Simulation summary

Task: estimate the DD-PBE0 result for F on O's site in amorphous InGaZnO4 of low density (4.75 g/cm³) (at an O site originally bonded to Ga at 1.80 Å, Zn at 1.91 Å, Zn at 2.10 Å) (remark: a learned potential made the glass; not checked against measurements; one site in one model).
Answer: energy of the oxygen vacancy filling reaction with half a molecule of F2 (defect charge 0 unfilled and +1 filled, Fermi level at the conduction band minimum, negative if favoured) -3.39 eV and energy of the oxygen vacancy filling reaction with half a molecule of F2 (defect charge +2 unfilled and +1 filled, Fermi level at the conduction band minimum, negative if favoured) -6.71 eV